Calculated properties

Formula & Space group & Case & Method & Remark & Result \\
\hline
self-trapped holes (a peroxide at charge +2) in amorphous InGaZnO4 of low density (5.53 g/cm³) & - & on atoms within a few Å of an O site at the top of the valence band, originally bonded to Ga at 1.84 Å, Zn at 1.87 Å, Zn at 1.91 Å & r2SCAN & a learned potential made the glass; not checked against measurements, and a related check on crystals missed; a single hole may be bound too weakly; one site in one model; the holes would rather be in the valence band & effective electron–electron correlation energy U -0.01 eV \\
L12 LaSn3 & Pm-3m & - & LAK & not checked against measurements; the lattice has imaginary phonons at 295 K in one or more functionals & G/A (ballistic) across (001) 0.809 ×10¹⁵ S/m²; G/A (ballistic) across (110) 0.786 ×10¹⁵ S/m²; G/A (ballistic) across (111) 0.781 ×10¹⁵ S/m²; orientation-averaged ballistic conductance per unit area 0.798 ×10¹⁵ S/m² \\
threefold-coordinated C atom (Si_3≡C•) near the interface of SiO$_{2}$ on polar 4H-SiC faces & - & 0.8 Å into the 4H-SiC from interface 2, the C face, (000-1), of 4H-SiC against SiO2, total charge 0, reaction: among the atoms of C• + HCl, a step that breaks Cl-H and forms Si-Cl and O-H & r2SCAN & one path at one site in one model; not checked against measurements & E$_{IS}$ relative to neutral DB + HCl(g) 0.14 eV; FS energy referenced to the separated reactants, neutral dangling bond and gas-phase HCl 1.43 eV; reaction energy from isolated reactants to isolated products 2.89 eV \\
dimer-reconstructed Si(100)-(2×1) surface with each dimer atom capped by one H & - & etch step (*Ge)2(*GeH)SiF + HF(g) + H2O(g) → (*Ge)(*GeH)SiF2 + *GeH + H2O(g) (HF breaking the Si-Ge back bond, with H2O as the proton's relay; Ge in place of three of the site's Si neighbours), 1.18 nm^2 surface supercell & HSE06-D3(BJ)//r²SCAN+rVV10 & r2SCAN+rVV10 missed its lab check on barriers; a higher saddle may lie on the way; the saddle covers only a later part of the step; the saddle covers only part of the step & backward barrier from the adsorbed product state 1.26 eV \\
Cu at the Σ3 (110) twist grain boundary in bcc Mo & - & substituting for Mo, 1.19 solute atoms per nm² & PBEsol + Landauer transport & the same calculation in r2SCAN missed its lab check on pure metals' clean boundaries; may not be converged & solute-induced increase in specific grain boundary resistance 0.054 fΩ m²; RA 0.796 fΩ m²; ⟨R⟩, average electron reflection probability 48.8 %; Landauer–Büttiker conductance per unit area 0.6132 ×10¹⁵ S/m² \\
S substituting for Si at the coincidence interface of C54 TiSi2(001) with Ti-terminated TiN(111) & - & most stable site, one solute atom per 1.38 nm², matched at 7:19 surface cells, rotated by 4.2°, TiN strained by -3.1% and -3.6%, with a the shortest axis and c the longest & r2SCAN & an idealized interface, with no sites tried inside the TiN; may not be fully relaxed; the host has moments that may be an artifact; the interface was relaxed in a higher electronic state & closest S-Ti separation at the solute atom 2.41 Å; closest S-Si separation at the solute atom 2.48 Å; Hirshfeld spin moment of the S solute 0.00 μB; S solute Voronoi volume 14.1 Å3 \\
bare Ge(100), with buckled dimers (p(2×2)) & - & recoil ejection of Ge from the surface, kick along the outward normal to the Ge atom, which has 3 Ge-Ge bonds to the surface and is outermost, 1.28 nm² cell at 0 K, one trajectory after a recoil of 6.674 eV & r²SCAN molecular dynamics & - & force pulling the Ge atom back toward the surface at 144.48 fs 0.55 eV/Å; force pulling the Ge atom back toward the surface at 177.44 fs 0.38 eV/Å; force pulling the Ge atom back toward the surface at 224.69 fs 0.19 eV/Å \\
gas-phase formation of SiH$_{3}$SiCl$_{3}$ and HCl from SiCl$_{4}$ and SiH$_{4}$ by silylation & - & - & ωB97M-V//ωB97X-D3(BJ) & not checked against measurements & 298 K reaction enthalpy 90.9 kJ mol⁻¹; ΔG$_{rxn}$ (100 °C, 1 bar) 82.5 kJ mol⁻¹; ΔG$_{rxn}$ (200 °C, 1 bar) 80.4 kJ mol⁻¹; ΔG$_{rxn}$ (300 °C, 1 bar) 78.2 kJ mol⁻¹; ΔG$_{rxn}$ (400 °C, 1 bar) 75.9 kJ mol⁻¹ \\
tetragonal (P42/nmc) ZrO2 with Ca on 6.25% of the cation sites and W on 6.25% of the cation sites & - & stress-free, one quasi-random Zr28Ca2W2O64 cell & r²SCAN+rVV10 & - & V/N$_{cation}$ 34.01 Å3 \\
amorphous HfO2 with 6.7 OH per nm² & - & reaction [C6H6N]* + HfCp2Me2 → Me* + [C6H6N]Hf(C5H5)2Me (HfCp2Me2 = bis(cyclopentadienyl)dimethylhafnium) at a full inhibitor layer of aniline (bound by aniline + OH* → C6H6N* + H2O; 4.2 per nm²), 1.19 nm² cell, gas at 10 Pa & transition-state theory on rev-vdW-DF2//r²SCAN+rVV10 & not checked against measurements; one patch of a glass that a learned potential made; with estimated vibrations & Arrhenius activation energy of the reaction from the adsorbed state at 250 °C 2.49 eV; log k (base 10, k in s⁻¹) for the surface reaction from the adsorbed state at 250 °C -12.7; base-10 logarithm of the reverse rate coefficient in s⁻¹ at 250 °C -10.2; Arrhenius desorption energy E$_{des}$ of the gaseous product, T = 250 °C 0.80 eV; decadic logarithm of the rate constant for release of the gaseous product from the surface in s⁻¹ at 250 °C 11.9; log10 of the reaction probability at 250 °C -26.0 \\
Cu in place of one Al atom 2.2 Å below the Al/Ir-terminated IrAl(110) surface & - & - & rev-vdW-DF2 & this method missed its lab check on pure metals & substitution energy of Cu for Al relative to bulk Cu and bulk Al 2.27 eV; ΔE$_{seg}$ (this site minus the equivalent site at 4.4 Å depth) 0.24 eV \\
m-ZrO$_{2}$($\bar{1}$11) hydroxylated with 4.5 bridging OH nm⁻² & - & reaction O-H* + HfCp2Me2 → O-Hf(C5H5)2Me* + CH4 (HfCp2Me2 = bis(cyclopentadienyl)dimethylhafnium), supercell area 1.33 nm², p$_{gas}$ = 10 Pa & transition-state theory on rev-vdW-DF2//r²SCAN+rVV10 & this method missed its lab check on sticking probabilities; includes a rearrangement of the surface & common logarithm of the net per-site reaction rate in s⁻¹ at 150 °C, competition from other reactions ignored 3.0; common logarithm of the net per-site reaction rate in s⁻¹ at 250 °C, competition from other reactions ignored 2.0; common logarithm of the net per-site reaction rate in s⁻¹ at 350 °C, competition from other reactions ignored 1.3; common logarithm of the net per-site reaction rate in s⁻¹ at 450 °C, competition from other reactions ignored 0.9 \\
gas-phase reaction W(iPr)Cl5 → WCl5 + iPr & - & - & ωB97M-V//PBE0-D3(BJ) & spin-orbit coupling is treated only roughly & bond dissociation enthalpy (BDE) at 298 K 66.4 kJ mol⁻¹; Δ$_{r}$G (298 K, 1 bar) 8 kJ mol⁻¹; Δ$_{r}$G (500 K, 1 bar) -30 kJ mol⁻¹; Δ$_{r}$G (700 K, 1 bar) -68 kJ mol⁻¹ \\
Rh(111) with adsorbed SiCl$_{4}$ & - & - & optB88-vdW//rev-vdW-DF2 & the same calculation in rev-vdW-DF2 missed its lab check & E$_{ads}$ (negative if bound) -0.65 eV; formation energy taking HCl(g), SiH$_{4}$(g) and H$_{2}$(g) as reference states -3.91 eV \\
dissociative electron ionisation of an isolated TaCl$_{4}$Br molecule giving neutral TaCl$_{3}$Br, Cl⁺ and 2 outgoing electrons & - & - & ωB97M-V//ωB97X-D3(BJ) & not checked against measurements & thermochemical threshold at 0 K 16.48 eV \\
perovskite-phase SrTiO$_{3}$ with Ba occupying 7 of the Sr sites in 8 formula units & - & single quasirandom atomic arrangement, relaxed to σ$_{ij}$ = 0 & HSE06 on r²SCAN+rVV10 geometries & not checked against measurements & ΔE$_{f}$ w.r.t. 0.125 SrTiO$_{3}$ + 0.875 BaTiO$_{3}$ (both perovskite) 12.7 meV per formula unit \\
amorphous multicomponent oxide with In, Ga and Zn cations in a mole ratio of 1:3:6 & - & O atom (bonded to 1 Ga and 3 Zn; 3.54 Å from the defect) at an O vacancy holding one H (charge -1; as H on metal; the missing O was bonded to 1 In and 2 Zn; nearest metals Zn at 1.8 Å, In at 2.1 Å, Zn at 2.8 Å, Zn at 2.8 Å and Zn at 3.0 Å) & LAK on r²SCAN geometries & such values missed their lab check; a learned potential made the glass; it may ionize in a larger cell; metals trap two of the electrons, and in HSE06 such forms are almost never as stable as charge +1 & oxygen-17 quadrupolar coupling C_Q 2.38 MHz \\
gas-phase dissociative ionization e⁻ + SH(OEt) → S(OEt) + H⁺ + 2 e⁻ & - & - & ωB97M-V//ωB97X-D3(BJ) & not checked against measurements & thermochemical threshold at 0 K 16.70 eV \\
3C-SiC & F-43m & Y on C's site, charge +3, Y relaxed off the site, no free-carrier scattering & r²SCAN + T-matrix and Boltzmann transport & this method missed its lab check on dopants that give free carriers; the defect's scattering is probably a little low; may not be converged in the phonon mesh & defect concentration n$_{d}$ that lowers κ$_{L}$ by 10% at 300 K 1.9e+18 cm^-3; defect concentration n$_{d}$ that lowers κ$_{L}$ by 50% at 300 K 2.9e+19 cm^-3 \\
three-Ga-backed N dangling-bond trap near the Al$_{2}$SiO$_{5}$-on-GaN(0001) interface & - & 1.2 Å from the Al$_{2}$SiO$_{5}$/N-face GaN(000$\bar{1}$) interface (interface 2), on the GaN side & TASK & one site in one model; the same calculation in HSE06 failed its lab check on Si and SiC & energy of the 0/-1 transition level relative to the valence-band edge of GaN 0.84 eV \\
amorphous Si$_{3}$N$_{4}$ with 4.3 NH$_{2}$ and 4.3 NH per 100 Å² of surface & - & reaction Ru(tmm)(CO)3 → Ru(tmm)(CO)2* + CO (Ru(tmm)(CO)3 = tricarbonyl(trimethylenemethane)ruthenium) at a full inhibitor layer of trichloro(propyl)silane (bound by Si(nPr)Cl3 + H* → SiC3H7Cl2* + HCl; 2.6 per nm²), less one molecule per cell,, simulation cell cross-section 1.16 nm² & r²SCAN+rVV10 & not checked against measurements; its edge-sharing tetrahedra may be unusually reactive; one patch of a glass that a learned potential made; the slab has a lower form & reaction energy to the adsorbed products, relative to the separated reactants 1.37 eV; overall reaction energy, separated reactants to separated products 1.50 eV \\
HfO$_{2}$ (Pca2₁) doped with Sn at 25% of the cation sublattice & - & at zero stress, single quasirandom Hf$_{24}$Sn$_{8}$O$_{64}$ supercell without domain walls, tensor axes: 1 long axis, 3 along P (P = 0 in fluorite) & r²SCAN+rVV10 & - & e33 (clamped-ion) 0.53 C/m2; relaxed-ion minus clamped-ion piezoelectric constant e33 -3.36 C/m2; elastic constant C33 without internal-strain relaxation 447 GPa \\
copper & Fm$\bar{3}$m, #225 & atomic S_ads on the (100) face, (9 $\bar{1}$ 1) vicinal without reconstruction, 11.4 Å wide terraces separated by steps running along [011], S–S spacing 7.6 Å parallel to the steps & PBEsol & not checked against measurements; the binding is too near zero to tell its sign & E$_{terrace}$ − E$_{step}$ (total energies at the most stable site of each kind, positive if the step is preferred) 0.02 eV; change in step line energy upon S segregation from the terrace to the step edge -2 meV/Å; log10 of the step-to-terrace site occupancy ratio (most stable site of each, dilute Boltzmann estimate at 25 °C) 0.3; log10 of the step-to-terrace site occupancy ratio (most stable site of each, dilute Boltzmann estimate at 200 °C) 0.2; log10 of the step-to-terrace site occupancy ratio (most stable site of each, dilute Boltzmann estimate at 400 °C) 0.1 \\
oxidative addition of SiH$_{2}$Cl$_{2}$ to Rh(acac)(CO) to form Rh(SiH$_{2}$Cl)(acac)Cl(CO) in the gas phase & - & acac: acetylacetonate & ωB97X-D3(BJ) & - & charge on the rhodium centre in the product by Hirshfeld partitioning 0.34 e \\